compound; space group; system; method; remark; transition level above valence band (-3/-4) [eV]
alpha-Al₂O₃; R3̄c; missing Al atom next to a Ca substitutional on Al; r²SCAN; "Ca_Al–v_Al(-4) may not be converged; Ca_Al–v_Al can rearrange into a lower defect"; 2.10